First-principles data

* Si2CN4 in Aea2, Mg on C's site: DFT-r2SCAN (remark: this charge state isn't settled) local magnetic moment on the Mg atom in charge state +3, within its PAW sphere 0.01 μB, local magnetic moment on the Mg atom in charge state +1, within its PAW sphere 0.00 μB, local magnetic moment on the Mg atom in charge state -1, within its PAW sphere 0.00 μB